DFT results

Q: What does r2SCAN+rVV10 give for C11H12N2OS (No. 2)?
A: The V/N is 9.1 Å3/atom.